DFT results

Formula	Space group	System	Theory	Result
Cs₃YNb₂O₈	P3̄m1, trigonal	-	mTASK	CBM effective mass 1.13 mₑ
Ga₃Te₂	C2/m, monoclinic	-	LDA	mean atomic volume 23.6 Å³ per atom
GaAl2Sb3	P3m1	at 4 GPa	HSE	calculated electronic band gap 1.50 eV
Y4Se3S	Pm-3m	-	PET-OMAD-S (machine-learned potential)	bulk elastic modulus 83 GPa